Computed values

compound & space group & case & functional & remark & result & measured \\
\hline
WVS4 & P-6m2 & Br substituting for S (next to 3 V), 6.25% Br & PBE+D3(BJ) & - & lattice parameter along the a axis 3.151 Å; c lattice constant 12.00 Å; doped-site bond distance d_avg, averaged over the 3 nearest neighbours 2.539 Å; atomic volume change ΔΩ/Ω_0 1.419 % & - \\
Cu2ScN2I & I-4m2, No. 119 & - & PBE & - & E_form -0.3 eV/atom & - \\
AgCuSn & - & (001) slab, about 13 Å thick, with Sb for the outermost Sn & PBEsol & - & avg. NN distance r_NN 2.689 Å; thickness between the outermost atoms 11.23 Å; nearest-neighbor distance between a substituted site and the rest of the film 2.850 Å & - \\
(11-20) ZnInAlO4 surface & R3m, No. 160 & 4.9 Å film & HSE03 & - & VBM depth below vacuum 6.5 eV & - \\
ordered Ga0.4Al0.6As0.2Sb0.8 & Imm2, No. 44 & - & PBE & - & lowest q = 0 optical phonon frequency ν_opt (minus sign if imaginary) 45.07 1/cm & - \\
Sc3In2N5 & Immm & (010) surface, 9.1 Å film & RPBE & - & EA 2.8 eV & - \\
alpha-CuInSe2 & - & Ti_In center, 1 in 8 & r²SCAN & doubtful: it includes the strain energy of another functional's geometry & substitution energy E_sub -0.7 eV & - \\
(110) KNaGeF6 surface & F-43m, No. 216 & 5.9 Å film & revPBE+D3(BJ) & doubtful: it includes the strain energy of another functional's geometry & γ_surf 0.4 J m-2 & - \\
(100) AuCuSn8 surface & C222, No. 21 & 12.9 Å film & WC & doubtful: it includes the strain energy of another functional's geometry & γ_surf 0.8 J m-2 & - \\
ordered Mg0.2Cd0.6Hg0.2Te & Imm2, No. 44 & neutral Vac_Te center (site 3 of 5), 30-atom cell, from the pure elements & r2SCAN+D3(BJ)-ATM & doubtful: it includes the strain energy of another functional's geometry & defect formation energy 3.5 eV & - \\
L10 NiFe & P4/mmm & (110) surface, 8.7 Å film & PBE & doubtful: it includes the strain energy of another functional's geometry & γ_surf 2.4 J m-2 & - \\
ThWB4 & Cmmm & Ba substituting for Th, 1 in 4 & PET-OMat-S (machine-learned potential) & - & substitution energy E_sub 3.8 eV & - \\
Co3Pd4 & C2/m, No. 12 & - & EAM (force field) & - & lowest q = 0 optical phonon frequency ν_opt (minus sign if imaginary) 90.86 1/cm & - \\
ordered InSb0.75As0.25 & P-43m, No. 215 & - & PBE & - & energy of mixing ΔE_mix (reference states: InSb and InAs, both in space group F-43m) 14.83 meV atom⁻¹ & - \\
ordered Al0.5Ga0.5InO3 & R3, No. 146 & - & MACE-MPA-0 (machine-learned potential) & - & K_0 168 GPa & - \\
1T-SnSe2 & - & two-dimensional structure, 4 layers & HSEsol & - & theoretical E_gap 1.2 eV & bulk SnSe2 (trigonal, P-3m1): band gap = 0.97 eV (indirect) \\